{"formula": "GeTe", "sg": "R3m", "case": "polar rhombohedral structure, in tension along [0001], other stresses relaxed", "xc": "r2SCAN", "volume strain ε_V in tension at ε = 8.8% [%]": 6.0, "volume strain ε_V in tension at ε = 10% [%]": 6.8, "volume strain ε_V in tension at ε = 11% [%]": 7.4, "volume strain ε_V in tension at ε = 12.5% [%]": 8.4, "volume strain ε_V in tension at ε = 15% [%]": 10.0}